Computed values

Crystal	Symmetry	Case	Method	Remark	Formation energy [eV]
Y7Rh3	P63mc, no. 186	neutral O interstitial (O_i), yttrium-rich, 40 atoms/cell	HSE06	doubtful: it includes the strain energy of another functional's geometry	-5.3
ScAuOSe	P21	neutral Sc vacancy (site 2 of 2), 32-atom cell, from the pure elements	r²SCAN+D3(BJ)-ATM	doubtful: it includes the strain energy of another functional's geometry	7.2
Ca2HfZrSb4	P2/m, no. 10	neutral Zr antisite on the Hf site (Zr_Hf), 32-site supercell, all Δμ = 0 relative to the elemental phases	PET-OMat-S (machine-learned potential)	-	-0.3
ZrTi2GeO8	Cmm2	neutral Ti-on-Ge antisite, 48-atom cell, from the pure elements	HSE06	doubtful: it includes the strain energy of another functional's geometry	-5.0
MgAu2ZnAl	P3m1, no. 156	neutral Al antisite on the Mg site (Al_Mg), 30-site supercell, all Δμ = 0 relative to the elemental phases	r²SCAN-L	doubtful: it includes the strain energy of another functional's geometry	0.5
Ag9Ga2Sn	P4/mmm, no. 123	neutral Ag-site vacancy (V_Ag) (site 2 of 4), 24-site supercell, all Δμ = 0 relative to the elemental phases	PBEsol	doubtful	0.6
Cd4Zn3S4Se3	R3m, no. 160	neutral Zn-site vacancy (V_Zn) (next to 4 S), 42-site supercell, all Δμ = 0 relative to the elemental phases	PBEsol	-	3.9
ordered Ge0.5Si5.5C	Cm, no. 8	neutral Si-site vacancy (V_Si) (site 11 of 11), 28-site supercell, all Δμ = 0 relative to the elemental phases	SevenNet-l3i5 (machine-learned potential)	-	2.0
Hf5TiN6	R32, no. 155	neutral B interstitial (B_i), 48-site supercell, all Δμ = 0 relative to the elemental phases	r2SCAN	-	4.4
EuHg	Pm-3m, no. 221	neutral Hg antisite on the Eu site (Hg_Eu), mercury-rich, 32 atoms/cell	MACE-MPA-0 (machine-learned potential)	-	-0.3
ScIr2Ga4	R-3m, no. 166	neutral Ga-site vacancy (V_Ga) (11-fold site), 49-site supercell, all Δμ = 0 relative to the elemental phases	PBEsol	-	1.8
FeRh2Al3	P4/mmm, no. 123	neutral Fe antisite on the Rh site (Fe_Rh), 24-site supercell, all Δμ = 0 relative to the elemental phases	WC	doubtful: it includes the strain energy of another functional's geometry	1.8
Bi2Sb4S2Te7	P3m1, no. 156	neutral Sb antisite on the S site (Sb_S) (6-fold site), 45-site supercell, all Δμ = 0 relative to the elemental phases	rVV10	-	1.7
YGeBi	Cmcm, no. 63	neutral Y-site vacancy (V_Y), 30-site supercell, all Δμ = 0 relative to the elemental phases	HSE06	doubtful: it includes the strain energy of another functional's geometry	3.6
MnPd14Ag	P4/mmm, no. 123	neutral O interstitial (O_i), 32-site supercell, all Δμ = 0 relative to the elemental phases	PBEsol	-	0.8
YCuMnGe2	I-4m2	neutral Ge-on-Mn antisite, 25-atom cell, from the pure elements	r2SCAN	-	1.9